formula	symmetry	case	method	energy of formation [eV]
AlScYN₃	P3m1, No. 156	neutral Sc vacancy (V(Sc)), 24-atom cell, from the pure elements	PBE	9.19